Calculated properties

With an estimate of Ce³⁺'s light (r2SCAN+U ΔSCF and a learned potential's force constants, scaled to measurement), we obtain for BaLaGaO₄ (P2₁2₁2₁, #19) an estimated Eem (Ce³⁺, 5d→4f) of 2.88 eV.